| formula | symmetry | system | functional | remark | result |
|---|---|---|---|---|---|
| zinc-blende AlAs | F-43m | O on As's site next to Si on Al's site, in its lowest form at each charge | r²SCAN | not checked against measurements | relaxation volume ΔV_rel of the 0 charge state -26.2 Å3; dE_f/dε for biaxial strain in the (001) plane, tension positive, q = 0 130 meV/%; dE_f/dε for uniaxial stress ∥ [110] (ε > 0 in tension, q = 0, min. over orientations) 0 meV/%; maximum ∂E_form/∂ε over orientations, uniaxial tension along [110] with lateral relaxation, charge state 0 128 meV/% |
| atomic F on Al3Ta(110), Al termination, precovered by 8.6 F per nm² | - | in-plane cell area 1.4 nm² | RPBE//rev-vdW-DF2 | the same calculation in rev-vdW-DF2 missed its lab check on clean surfaces; the surface itself rearranges | surface binding energy of the adsorbate, E_b (negative if bound) -5.12 eV; ΔE_ads relative to the clean surface (positive = weaker adsorption) 0.00 eV |
| W(110) surface, bare before 14.2 F per nm² were added | - | one impact of a neutral 15 eV Ar atom, incident along the normal, aimed at a point 0.1 Å from the middle of the widest gap between the top atoms, on a line that passes 1.92 Å from F 1.6 Å above the top and 1.74 Å from F 1.2 Å above the top, slab at 0 K, at the moment of the greatest force on the projectile | r²SCAN molecular dynamics | one trajectory, not a mean | projectile force F_proj 25.3 eV/Å; projectile distance to the closest tungsten atom 1.84 Å; projectile depth coordinate measured from the host's highest atom (positive into the solid) -1.42 Å; projectile's kinetic energy 1.02 eV |
| Ni(CH2CHCH2)2 on Ni/Si-terminated NiSi(111) with 1.7 preadsorbed CH2CHCH2 per nm² | - | in-plane cell area 1.16 nm² | rev-vdW-DF2 | the layer rearranges into a higher form than its reference, and a lower one may exist | shortest Ni-Si distance (adsorbate Ni, surface Si) 2.20 Å; shortest Ni_ads–Ni_surf distance 2.65 Å; shortest C-Si distance (adsorbate C, surface Si) 1.95 Å; longest Ni-C bond length in the adsorbate 2.23 Å; length of the longest C-C bond within the adsorbed species 1.52 Å |
| elementary step CCHCH2O* + * → CH2CHC* + O* on Pt(111) | - | - | r²SCAN+rVV10//rev-vdW-DF2 | the same calculation in rev-vdW-DF2 missed its lab check | barrier height from the adsorbed reactant to the transition state 1.25 eV |
| indium zinc oxide (amorphous, 5 In per 1 Zn) | - | O atom (bonded to 4 In at 2.09 to 2.18 Å), defect-free, melt-quenched sample 3 | r²SCAN with semicore states | such values missed their lab check; a learned potential made the glass | electric quadrupole coupling constant C_Q of the O-17 nucleus 2.03 MHz |
| gas-phase dissociation SnCl2(NMe2)⁺ → SnCl2 + NMe2⁺ (rearranged) | - | - | ωB97M-V//ωB97X-D3(BJ) | not checked against measurements; the ion is at best metastable | fragmentation energy at 0 K -1.20 eV |
| amorphous multicomponent oxide with In, Ga and Zn cations in a mole ratio of 1:4:1 | - | Ga atom (bonded to 4 O; 2.35 Å from the defect) at an O vacancy (charge +2; the missing O was bonded to 2 Ga and 1 Zn; nearest metals Zn at 2.0 Å, Ga at 2.4 Å, Ga at 3.0 Å, Zn at 3.5 Å and In at 3.6 Å) | HSE06 on r²SCAN geometries | such values missed their lab check; a learned potential made the glass | nuclear quadrupole coupling constant C_Q of ⁷¹Ga 35.4 MHz |
| MgAl2O4 spinel | Fd-3m | Sb on Al's site | r²SCAN with HSE06 band edges | a charge may not be stable | lowest value of q among the stable charge states -4 e |
| amorphous Ga-Zn oxide (Ga:Zn = 1:5) | - | Zn atom (bonded to 4 O; 3.86 Å from the defect) at an O vacancy holding one H (charge +1; as H on metal; the missing O was bonded to 1 Ga and 2 Zn; nearest metals Zn at 1.7 Å, Zn at 1.9 Å, Ga at 2.4 Å, Zn at 2.8 Å and Zn at 2.8 Å) | HSE06 on r²SCAN geometries | such values missed their lab check; a learned potential made the glass | C_Q(⁶⁷Zn) 13.7 MHz |
| hydrolytic cleavage of the Si-O bond in aqueous Si(CH3)2(OH)-OH (a cluster representing a low-k OSG dielectric) | - | 3 additional explicit water molecules, pure water, associative mechanism | PBE0-D3(BJ)/SMD//B3LYP-D4 | this method missed its lab check | Gibbs energy ΔG of the post-reactive complex relative to the reactants at infinite separation (25 °C) 8.4 kJ/mol |
| a regular Si-O bond near the interface of amorphous HfO2 on amorphous SiO2 | - | 1.3 Å into the amorphous SiO2 from interface 1, total charge 0, reaction: among the atoms of Si-O + HCl, a step that breaks Cl-H and forms O-H and Si-Cl | r²SCAN+rVV10 | one path at one site in one model; a more direct path may be much lower; the climb out of an intermediate well exceeds this barrier; more than one step, with one saddle converged; not checked against measurements | back-reaction barrier, E_b,rev 0.18 eV |
| Ge(100)-(2×1):H,SH with one of each on every dimer and all SH along the same edge of the row | - | C atom (in C2H6Al; bonded to 3 H and Al; one of 2 alike) of the adsorbed product of the step S-H* + AlMe3 → S-AlMe2* + CH4, areal coverage of 0.78 per square nanometer | r²SCAN ΔSCF on r²SCAN+rVV10 geometries | its lab check passed, but had no case like this; the product may have lower forms | C 1s binding energy (referenced to the vacuum level of the adsorbate-free surface, calibrated to one measured line) 288.10 eV |
| interstitial In near the interface of amorphous SiO2 on amorphous InGaZnO4 (model 2) | - | 2.3 Å into the amorphous InGaZnO4 from interface 1, bonded to 4 O at charge +3 | r²SCAN | one site in one model; shallow levels aren't counted; includes a wider rearrangement of the stack; the defect moves or rebonds away from this site | thermodynamically stable charge state for all Fermi levels in the gap of amorphous InGaZnO4 3 e |
| Cu substituting for Al at the coincidence interface of Al3Sc(111) with Ti(0001) | - | substituting for Al 3.6 Å from the interface plane, one solute atom per 0.87 nm², matched at 1:4 surface cells, rotated by 0°, Ti strained by -1.6% and -1.6% | r²SCAN | not checked against measurements; an idealized interface, with no sites tried inside the Ti | E_seg relative to a substitutional site in bulk Al3Sc (negative if bound) 0.25 eV |
| non-crystalline SiOCN with 11 atom % H (represented by Si40O40N18C10H14) | - | one Ne atom, at one cell's bottleneck, in a ring of 8 Si, 2 C, 1 N and 5 O atoms, centred 2.07 Å from the nearest atom of the undisturbed glass, closest contact Ne to H 2.28 Å | r²SCAN+rVV10 | the glass is a bond-switching model | hop distance over the barrier 8.4 Å; maximum displacement of any glass atom between the initial and final states of the hop 0.1 Å; diffusion barrier of that individual hop from its less stable site, with coarser settings 0.48 eV; single-hop migration barrier from the deeper site (coarser settings) 0.48 eV |